When NiVF6 [R-3] is calculated with CHGNet 0.3.0 (machine-learned potential) (remark: not the ground state), the c44 is 13.34 GPa, the Poisson's ratio (Hill) is 0.276, the longitudinal sound speed in the polycrystalline material is 3.134 km/s, the transverse acoustic velocity vT in polycrystalline form is 1.743 km/s and the Debye temperature from elastic wave velocities is 247.1 K.

We ran LDA on V2Mo [P6_3/mmc] (remark: doubtful: the average over energy may be far from the value at the Fermi level itself, and can even change the other way) and found that its average DOS within approximately ±0.4 eV of the Fermi level is 1.040 states/eV per atom.